Calculated properties

Crystal & Method & Formation energy [eV/atom] \\
\hline
double perovskite Ba2ZnUO6 & r2SCAN & -3.02 \\